With r2SCAN meta-GGA, we obtain for an ordered alloy with B on 1 of 16 Ge sites in Ge [#227] (Ge₁₅B (F4̄3m), uncharged cell, pure shear stress on (111) along [112̄], other stresses zero) a distance between the Ge-Ge neighbours that the load stretches most (at 17.5% shear strain) of 2.559 Å, a distance between the Ge-Ge neighbours that the load stretches most (at 21% shear strain) of 2.580 Å, a distance between the Ge-Ge neighbours that the load stretches most (at 24.5% shear strain) of 2.606 Å, a distance between the Ge-Ge neighbours that the load stretches most (at 26% shear strain) of 2.619 Å, a distance between the Ge-Ge neighbours that the load stretches most (at 28% shear strain) of 2.637 Å and a distance between the Ge-Ge neighbours that the load stretches most (at 31.5% shear strain) of 2.673 Å.